Computed values

With RPBE ΔSCF on r2SCAN+rVV10 geometries, we obtain for a surface Cu atom (bonded to 7 Cu, and to C of the adsorbate; 0.1 Å above the adsorbate-free surface's top heavy atom) beside the adsorbed product of the step AlMe3 → AlMe2* + Me* on uncovered (110) face of copper (surface coverage 0.93 nm⁻²) (remark: its lab check passed, but had no case like this; the product may have lower forms) a core-level Cu 2p3/2 binding energy (from the Fermi level, calibrated to one measured line) of 932.54 eV and a core-level Cu 2p3/2 binding-energy shift (relative to the substrate's own line) of -0.27 eV.
Calculations on a surface Cu atom (bonded to O, and to Cl of the adsorbate; 0.7 Å below the adsorbate-free surface's top heavy atom; Cu-O 1.85 Å, Cu-adsorbate Cl 2.10 Å) beside reacted Si(nPr)Cl3 (split into C3H7Cl2Si (on Cu and O) and Cl (on Cu)) on bare Cu2O(111) (coverage 0.81 per nm²) with r2SCAN ΔSCF on r2SCAN+rVV10 geometries (remark: its lab check passed, but had no case like this; another termination may be more stable; the surface is metastable, as it has a lower form; includes a rearrangement of the slab; its calibration, in a metal, may not carry over; other products may be lower; less sure for a transition metal in a compound) yield a core-level Cu 2p3/2 binding energy (from the vacuum level of the adsorbate-free surface, calibrated to one measured line) of 937.70 eV.